DFT (r2SCAN) predicts that the arsenic-carbon pair (As_Ge–C_Ge) in germanium (Ge) (total spin moment of 1 μB in the 0 charge state and 0 μB in the -1 charge state) (remark: the pair isn't bound at some charges; such values missed their lab check) has an E_rel (q = 0, from the q = -1 geometry) of 0.10 eV, a Huang–Rhys factor on the q = 0 potential energy surface, starting from the q = -1 structure of 4.7, an effective phonon energy ħΩ in charge state 0, along the 0/-1 configuration coordinate of 22 meV, an E_rel (q = -1, from the q = 0 geometry) of 0.08 eV, a Huang–Rhys factor on the q = -1 potential energy surface, starting from the q = 0 structure of 3.9 and an effective phonon energy ħΩ in charge state -1, along the 0/-1 configuration coordinate of 21 meV. hybrid DFT (HSE06) gives interstitial H near the interface of amorphous Al2O3 on bixbyite In2O3(001) (2.6 Å into the bixbyite In2O3 from interface 2, bonded to 1 O at charge +1, bonded to 1 In at charge -1) (remark: one site in one model; one charge is only metastable; this method missed its lab check) an Et − Ev (+1/-1), a-Al2O3 of 3.37 eV and an energy from the +1/-1 transition level up to the amorphous Al2O3 CBM of 2.07 eV. LC-ωPBE-D3(BJ)/SMD//B3LYP-D4 gives the aqueous cleavage of the Ge-Ge bond of GeH2(GeH3)-GeH3 (a cluster model of germanium) by F⁻ (6 further explicit waters, etchant at 1 mol/L, direct path with no adduct) (remark: this method missed its lab check; the change with temperature is unreliable; ωB97M-V's barriers for Ge and SiGe are far above those from measured etch rates) a decadic logarithm of the Eyring–Polanyi rate per bond in s⁻¹ at 80 °C with etchant at 1 mol dm⁻³ of -11.7. r2SCAN+rVV10 predicts that N2H4 adsorbed on bare bixbyite-structured In2O3(111) (coverage 0.56 × 10¹⁴ cm⁻², molecular state) has a min. d(N–In), adsorbate N to surface In of 2.44 Å, a largest-magnitude change in N-N bond length on adsorption (signed) of 0.009 Å and a largest N-H bond length change upon adsorption of 0.008 Å. HSE06 (partly with r2SCAN force constants) + T-matrix and Boltzmann transport predicts that interstitial Ni in beta-Ga2O3 (C2/m) (charge +2, 2 unpaired electrons, no free-carrier scattering, 1e20 defects/cm³) (remark: the same calculation in r2SCAN missed its lab check on dopants that give free carriers; the defect's scattering is probably a little low; leaves out scattering by the defect's spin or reorientation; the longest shear waves are probably too slow) has an average phonon-defect relaxation rate 1/τ at 1 THz, force-constant change only of 1.1 ns⁻¹. HSE06 ΔSCF predicts that an added N atom (bonded to 3 Al at 1.85 to 1.91 Å and 1 Zn at 2.04 Å; 2.4 Å into the amorphous Al2O3 from the interface) at an O vacancy with 2 N in place of 2 O beside it (charge 0; 1.3 Å into the amorphous Al2O3 from the interface) in a stack of amorphous InGaZn4O7 capped with amorphous Al2O3 (remark: atoms' shifts narrowly missed their lab check; one small model of the interface; includes a wider rearrangement of the stack; atoms move off their sites) has a core-level N 1s binding energy (on a scale that puts the mean O 1s line of the amorphous Al2O3 at 531 eV, calibrated to one measured line of each element) of 395.60 eV. ωB97M(2) with measured sublimation enthalpies and rev-vdW-DF2's formation energy of the solid gives the reaction 1/2 [RuF5]2(g) + 6 Al(CH3)3(g) → RuAl(s) + 5 Al(CH3)2F(g) + 8 CH3(g) (remark: the same calculation in ωB97M-V missed its lab check) a ΔH_rxn(298 K) of 1.06 eV. harmonic transition-state theory on rev-vdW-DF2 gives the reaction Rh(EtCp)(cod)* + O* → Rh(cyclo[CCH2CH2CHCHCH2CH2CH])(EtCp)* + OH* on Rh(100) (cod: 1,5-cyclooctadiene) (remark: this method missed its lab check on barriers; an adsorbate's ring lies on the surface, and has nearly left its metal) a log10 of the reverse reaction rate per site in s⁻¹ at unit coverages and 300 °C of -15.8. hybrid DFT (HSE06) gives an N vacancy near the heterointerface of Al0.5Ga0.5N grown pseudomorphically on GaN(0001) (4.1 Å inside the Al0.5Ga0.5N layer from interface 2, the (000-1) N-polar face of GaN meeting Al0.5Ga0.5N, Al_2Ga_2 site) (remark: one site in one model; one charge is only metastable; this method missed its lab check) a 0/-1 CTL relative to the GaN VBM of 3.37 eV, a (0/-1) charge transition level below the CBM of GaN of -0.16 eV, a 0/-1 CTL relative to the Al0.5Ga0.5N VBM of 3.80 eV and a (0/-1) charge transition level below the CBM of Al0.5Ga0.5N of 0.35 eV. rev-vdW-DF2 predicts that the band of the Si-O stretch of OH bonded to Hf and Si (mixed with the torsion of OH bonded to Si; 2 modes per cell) at the reacting site before the step Hf-O-H* + Hf(NMe2)4 → Hf-O-Hf(NMe2)3* + HNMe2 (earlier: HfCl4 binds at O-H and loses Cl as HCl, then H2O replaces the grafted group's Cl with OH, releasing HCl (three times)) on α-cristobalite SiO2(101) surface with 4.9 single silanol groups per nm² (in-plane cell area of 1.6 nm²) (remark: such values missed their lab check in r2SCAN+rVV10) has an intensity-weighted harmonic frequency ΣI_iω_i/ΣI_i of 821 1/cm. ωB97M-V/SMD//B3LYP-D4 predicts that the second intermediate in the aqueous cleavage of the Si-N bond of Si(NH2)2(OH)-NHSiH3 (a cluster model of silicon nitride) by H3PO4 (2 further explicit waters, etchant at 1 mol/L, associative path; at this point: adduct) has a bond order (Wiberg) of the Si–N linkage to the departing fragment of 0.65, an IAO partial charge of the central Si of 1.75 e and a partial charge on the leaving nitrogen from intrinsic atomic orbital analysis of -1.17 e. r2SCAN with HSE06 band edges + a polaron self-interaction correction gives Er incorporated on the Ge sublattice in tetragonal germanium dioxide (under the most favourable growth conditions for the dopant, Δμ_Er = -8.49 eV and Δμ_Ge = -3.25 eV relative to the elemental phases) (remark: the guest's 4f shell is frozen; not checked against measurements) a formation energy E_f of the defect with charge 0 for a Fermi level at the top of the valence band of 4.52 eV.